Calculated properties

rhombohedral CrMn2ZnO6 (R3) / vdW-DF-cx (remark: doubtful: the average over energy may be far from the value at the Fermi level itself, and can even change the other way) / DOS within ~0.2 eV of EF 0.261 states/eV per atom / spin polarisation near the Fermi level 94.21 %
hexagonal Cu3Ni2Zr (P6/mmm) / LDA (remark: doubtful: the average over energy may be far from the value at the Fermi level itself, and can even change the other way) / DOS within ~0.2 eV of EF 0.580 states/eV per atom
IrPd2 (I4/mmm), at 4 GPa / vdW-DF / DOS within ~0.2 eV of EF 1.764 states/eV per atom / average band velocity magnitude at EF 3.209 10⁵ m/s
orthorhombic Hf3SiO (Cmcm), at p = 3 GPa / r2SCAN / DOS within ~0.2 eV of EF 0.261 states/eV per atom